DFT results

r2SCAN+rVV10 run on bare (110) surface of rutile TiO2, surface Ti atom (bonded to 5 O, and to N of the adsorbate; 0.9 Å below the adsorbate-free surface's top heavy atom) beside the adsorbed product of the step SiMe3(NMe2) → SiMe3* + NMe2*, coverage 0.87 per nm² (remark: the product may have lower forms) finished: shortest Ti–O bond length = 1.97 Å, d_max(Ti–O) = 2.33 Å, Ti–N bond length to the adsorbate = 1.89 Å